First-principles data

According to r2SCAN, by a search for non-collinear orders, hexagonal NbFeB (P$\bar{6}$2m) has a net magnetic moment (non-collinear calculation) of 0.00 μB per formula unit.
At the r2SCAN+rVV10, by a search for non-collinear orders level, orthorhombic Mn$_3$Fe (Pmmm) shows a net magnetic moment (non-collinear calculation) of 5.50 μB per formula unit.